We ran r2SCAN+rVV10 on the etch step (*O)2SiF2 + H(g) → (*O)SiHF2 + *O• (H• breaking the Si-O back bond, from the Si side) on α-quartz SiO2(0001) with 9.7 × 10¹⁴ F atoms/cm² (supercell cross-section 1.44 nm²) and found that its zero-point correction to the activation barrier (from the adsorbed state) is 0.10 eV, its zero-point correction to the transition-state energy (relative to the separated reactants) is 0.14 eV, its zero-point correction to the adsorption energy before reaction is 0.03 eV and its zero-point correction to the reaction energy (from the separated reactants to the product) is 0.17 eV.

When the reaction N2H4 → NHNH2* + H* (dissociative adsorption) on bare monoclinic WO3(001) (1.08 nm² cell) is calculated with r2SCAN+rVV10 (remark: charge probably enters the slab's conduction band, so it's sensitive to the k-mesh and method), the zero-point correction to the activation barrier (from the adsorbed state) is -0.19 eV, the zero-point correction to the transition-state energy (relative to the separated reactants) is -0.08 eV and the zero-point correction to the reaction energy (from the separated reactants to the product) is -0.01 eV.